Computed values

Task: estimate the r2SCAN+U result for Cu₃RuF₈ (space group P2₁).
Answer: saturation magnetization 0.23 T and P(E_F) -100 %

Task: estimate the r2SCAN+U+rVV10 result for Tl₆CoCl₈ (space group R-3m).
Answer: saturation magnetization 0.071 T

Task: estimate the DFT (r2SCAN) result for Sr₂YZrO₆ (space group P2₁/c).
Answer: saturation magnetization 0.079 T and P(E_F) -100 %

Task: estimate the r2SCAN+rVV10 result for Ca₆PtAs₂ (space group P-62m).
Answer: saturation magnetization 0.034 T and P(E_F) -62 %

Task: estimate the r2SCAN+U result for SrNiReO₆ (space group C2).
Answer: saturation magnetization 0.097 T

Q: What does DFT (r2SCAN) give for CoRh₆Ga₅ (space group Immm)?
A: The saturation magnetization is 0.19 T and the P(E_F) is -10 %.

Q: What does DFT (r2SCAN) give for NbMn2Ga5 (space group I4/mmm)?
A: The saturation magnetization is 0.56 T and the P(E_F) is -5 %.

Task: estimate the r2SCAN+rVV10 result for Na₃NpCl₆ (space group R-3).
Answer: saturation magnetization 0.17 T